compound & space group & theory & result \\
\hline
delta-MoN & P6₃mc, No. 186 & r2SCAN & electronic density of states near the Fermi level (within about 0.4 eV) 0.381 states/eV per atom \\
FeSb3 & Im-3 & PBE & electronic density of states near the Fermi level (within about 0.4 eV) 0.731 states/eV per atom; spin polarization ratio near the Fermi energy -67.61 %; largest local spin magnetic moment μ_spin 0.970 μB \\